Formula & Functional & Remark & Result \\
\hline
Pnma NdGaO3(001) on I-42d CuGaSe2(110) & r2SCAN+rVV10 & - & work per unit area to separate the interface into two free surfaces 1.29 J/m2; minimum distance across the interface d_min 1.90 angstrom; interfacial dipole -1.07 eV \\
trinickel phosphide (101)/magnesium titanate (0001) interface & r2SCAN+rVV10 & this method failed a lab check: work of separation & work per unit area to separate the interface into two free surfaces 1.19 J/m2 \\
ScAl3N4(010) [wurtzite (11-20)]/chromia(01-12) interface & r2SCAN+rVV10 & - & work per unit area to separate the interface into two free surfaces 3.42 J/m2; minimum distance across the interface d_min 1.84 angstrom; interfacial dipole -0.743 eV \\
zirconium silicate (110)/thorium oxyselenide (001) interface & r2SCAN+rVV10 & - & work per unit area to separate the interface into two free surfaces 0.238 J/m2; minimum distance across the interface d_min 2.62 angstrom; interfacial dipole -0.0438 eV \\
niobium(110)/sodium arsenide (0001) interface & r2SCAN+rVV10 & this method failed a lab check: work of separation & work per unit area to separate the interface into two free surfaces 1.10 J/m2 \\
SRO(010)/CoPt(001) interface & r2SCAN+rVV10 & - & work per unit area to separate the interface into two free surfaces 3.96 J/m2; minimum distance across the interface d_min 1.94 angstrom; ΔΦ (SrRuO3 relative to CoPt) 0.221 eV \\
PtCoO2(0001)/BaCu2O2(100) interface & r2SCAN+rVV10 & this method failed a lab check: work of separation & work per unit area to separate the interface into two free surfaces 2.49 J/m2 \\
HfSiS(001)/lithium niobite (0001) interface & r2SCAN+rVV10 & this method failed a lab check: work of separation & work per unit area to separate the interface into two free surfaces 0.781 J/m2 \\
P4/nmm BiOCl(001) on Pnma CaZrO3(010) & r2SCAN+rVV10 & - & work per unit area to separate the interface into two free surfaces 0.614 J/m2; minimum distance across the interface d_min 2.80 angstrom; interfacial dipole -0.453 eV \\
Nb3Au(110)/tungsten carbide (10-10) interface & r2SCAN+rVV10 & - & work per unit area to separate the interface into two free surfaces 5.69 J/m2; minimum distance across the interface d_min 2.04 angstrom; ΔΦ (Nb3Au relative to WC) -1.30 eV \\
Ir3Ge7(100)/titanium nitride (100) interface & r2SCAN+rVV10 & - & work per unit area to separate the interface into two free surfaces 1.46 J/m2; minimum distance across the interface d_min 2.31 angstrom; ΔΦ (Ir3Ge7 relative to TiN) 1.98 eV \\
α-W(110)/Cu2SiSe3(010) interface, lattice match 2 & r2SCAN+rVV10 & this method failed a lab check: work of separation & work per unit area to separate the interface into two free surfaces 2.84 J/m2 \\